Calculated properties

Pb2NbO2(SeO3)2Cl (P2_1), O-on-Cl antisite; HSE06; transition level above valence band (+1/0): 0.88 eV; transition level below conduction band (+1/0): 2.72 eV; transition level above valence band (0/-1): 1.18 eV; transition level below conduction band (0/-1): 2.42 eV
CuAu-ordered CuAlS2, S-site F; HSE06; transition level above valence band (+1/-1): 1.72 eV; transition level below conduction band (+1/-1): 1.04 eV